- water-solvated [Cr(C4H3O6)(H2O)3] complex, octahedral, quartet, ligand bound by 1 alcohol O and 2 carboxyl O, protonated at alcohol O; ligand, in any protonation state: L-tartrate: B3LYP-D4/C-PCM with no outer waters bond length from Cr to the ligand's alcohol O 1.877 Å, bond length from Cr to the ligand's carboxyl O 1.959 Å, shortest bond length from Cr to water 2.060 Å, longest bond length from Cr to water 2.090 Å